| formula | space group | system | functional | remark | result |
|---|---|---|---|---|---|
| MoN | Pnma | dissolved Ir, rich limits set by the pure elements or spontaneous vacancies, ignoring other compounds | r2SCAN | this method missed its lab check; the perfect host can distort, which makes this less sure; this route is in doubt | activation energy for Mo-vacancy-mediated diffusion at equilibrium under Mo-rich conditions, referenced to the most stable site 3.16 eV; equilibrium Ea for Mo-vacancy-assisted diffusion from the ground-state site, N-rich 2.13 eV |
| monoclinic HfO2 | - | Lu_Hf–La_Hf, charge -1, spin 1/2, about C1 symmetry | r²SCAN on HSE06 geometries | this charge is never the stable one | integrated spin density summed over all Hf sites -0.01 electrons; integrated spin density summed over all La sites 0.03 electrons; integrated spin density summed over all Lu sites 0.00 electrons; integrated spin density summed over all O sites 0.98 electrons |
| tetragonal rutile SnO2 | - | Zn_Sn center, net spin 2 μB at charge 0 and 1 μB at charge -1 | DD-r²SCAN | the same atoms are lower as another defect; the carrier changes its orbital on the way; such barriers missed their lab check, and real ones can be far lower | classical activation energy for electron capture at charge 0, from the CC diagram 0.16 eV; Marcus electron-capture barrier, q = 0 0.19 eV; Marcus hole-capture barrier, q = -1 0.03 eV |
| aqueous [Ce(C3H2O4)2(H2O)4] | - | square antiprismatic, singlet, ligand bound by 4 carboxyl O; ligand, in any protonation state: malonate | B3LYP-D4/C-PCM with no outer waters | - | r(O–H) for the most positive H 0.971 Å; zero point energy EZP 533.5 kJ/mol; CN of Ce 8 |
| bulk InSb (F-43m) in which 3.12% of the antimony sites are occupied by sulfur (impurity density 4.5×10²⁰ cm⁻³) | - | periodic array of neutral dopants, at the undoped r2SCAN+rVV10 lattice, no spin-orbit coupling | r2SCAN | the same calculation in HSE06 missed its lab check; the doped cell's gap is inverted | calculated doping-induced change in the separation of the host-like conduction and valence band edges -0.148 eV |
| H3O⁺-promoted hydrolysis in water of the Ti-O bond in Ti(OSiH3)2(OH)-OSiH3, a cluster model of titanium silicate | - | 3 further explicit waters, etchant at 1 mol/L, hydrolysis | PBE0-D3(BJ)/SMD//B3LYP-D4 | this method missed its lab check; includes the metal's uptake of water; the metal may hold too few waters; forms with a further bridge, which can be much lower, were left out | free energy of the pre-reaction complex with respect to the isolated reactants at 25 °C 6.6 kJ/mol; Gibbs free energy of activation for Ti–O bond cleavage at 25 °C relative to the separated reactants 58.1 kJ/mol; G_rel of the product complex (25 °C, reference: infinitely separated reactants) 38.5 kJ/mol |
| Si(100)-(2×1), with one F on each dimer atom | - | intact adsorbed TaCl5, coverage 0.85 per nm² | r²SCAN on r²SCAN+rVV10 geometries | - | adsorbate-induced vacuum level shift relative to the adsorbate-free surface -0.35 eV |
| HfSiO4 | I41/amd | Ge migration by the interstitial mechanism, path: the lowest for long-range travel along one line, charge +4 | HSE06 | depends on the cell's size; a rival form or path lies close; not checked against measurements | lowest principal value of the elastic dipole difference, saddle point minus orientation-averaged ground state (positive = expansive) -7.0 eV; middle eigenvalue of ΔP = P_saddle − ⟨P_ground state⟩, with ⟨ ⟩ the average over orientations (positive for lattice expansion) -4.6 eV; highest principal value of the activation elastic dipole tensor (saddle point minus orientation-averaged ground state, positive for expansion) 7.1 eV |
| α-cristobalite SiO2(101) slab bearing 4.9 single silanols (≡Si-OH) per square nanometer of surface | - | band of the Si-O stretch of OH bonded to Si (mixed with the motion of the slab's own bonds; 3 modes per cell) at the reacting site after the step O-HfCl3* + HCOOH → O-HfCl2(O2CH)* + HCl (earlier: HfCl4 binds at O-H and loses Cl as HCl), 1.6 nm² cell | rev-vdW-DF2 | not checked against measurements; the product may have lower forms | infrared band strength per cell for out-of-plane polarisation 76 km/mol |
| amorphous In-Zn-O with In:Zn = 1:2 | - | In atom (bonded to 6 O; 2.65 Å from the defect) at interstitial H (charge -1; as a hydroxyl; nearest metals Zn at 2.3 Å, Zn at 2.5 Å, In at 2.6 Å, In at 2.6 Å and In at 2.8 Å) | LAK on r²SCAN geometries | such values missed their lab check, which had only other elements; a learned potential made the glass; it may ionize in a larger cell; metals trap two of the electrons, and in HSE06 such forms are almost never as stable as charge +1; includes a lasting rearrangement of the glass | ¹¹⁵In C_Q -108 MHz |
| reaction SiH2I2* → SiHI2* + H* on Si-terminated MnP-type RhSi(011) (axes b < a < c) precovered with 4.4 PF3 per nm² | - | 1.58 nm² cell | harmonic transition-state theory on optB88-vdW//rev-vdW-DF2 | the same calculation in rev-vdW-DF2 missed its lab check on clean surfaces' barriers | log10 of the rate constant of the forward reaction in s⁻¹ at 200 °C 2.6; log10 of the rate constant of the forward reaction in s⁻¹ at 300 °C 4.2; log10 of the rate constant of the forward reaction in s⁻¹ at 400 °C 5.4; log10 of the reverse reaction rate per site in s⁻¹ at unit coverages and 300 °C 4.4; log10 of the reactive uptake coefficient at 300 °C, excluding site blocking by the layer -8.5 |
| Pt | Fm-3m | free-standing 1.13 nm thick (111) film, 5 atomic layers, with 7.5 H atoms/nm² adsorbed in an ordered layer on the top face | r²SCAN on rescaled PBEsol geometries | not checked against measurements | E_ads per H atom (vs. ½ H2, negative = exothermic, ZPE excluded) -0.51 eV |
| indium on the phosphorus site near the Al2O3/indium-terminated InP(001) interface | - | 7.8 Å into the InP from interface 2, the lower cation-terminated (001) face of InP against Al2O3, at a site bonded to 4 In | HSE06 | one site in one model | net spin polarization N↑ − N↓ in charge state +1 3 μ_B; d_min of the In atom (bond to In, q = +1) 2.852 Å; IAO charge on the indium atom (q = +1) -0.03 e; largest atomic Hirshfeld spin population, on In, charge state +1 0.85 μ_B |
| amorphous In-Ga-O with In:Ga = 1:5 | - | O atom (bonded to 1 In and 2 Ga at 1.85 to 2.33 Å), defect-free, quenched sample 7 | HSE06 on r²SCAN geometries | such values missed their lab check; a learned potential made the glass | ¹⁷O quadrupole coupling C_Q (eQV_zz/h) 5.77 MHz |
| β-ZrF4(100) | - | reaction Zr* + 4 F* + 2 Hacnac(g) → Zr vacancy + ZrF2(acnac)2(g) + 2 HF(g) (acnac = 4-iminopent-2-en-2-olate) at a top Zr atom (originally bonded to 6 F), 1.54 nm² cell | ωB97M-V//r²SCAN+rVV10 | r2SCAN+rVV10 missed its lab check on which materials etch | overall reaction energy, normalized per atom removed 3.30 eV |
| gallium aluminum nitride (GaAl7N8) | Cm | Nb_Ga center, an ordered alloy | r2SCAN | the spin is unsure | unpaired-electron count n_unp at a net charge of +2 0.0; unpaired-electron count n_unp at a net charge of +1 1; unpaired-electron count n_unp at a net charge of 0 2; unpaired-electron count n_unp at a net charge of -1 3; local magnetic moment on the Nb atom in charge state +1, within its PAW sphere 0.71 μ_B; local magnetic moment on the Nb atom in charge state 0, within its PAW sphere 1.34 μ_B |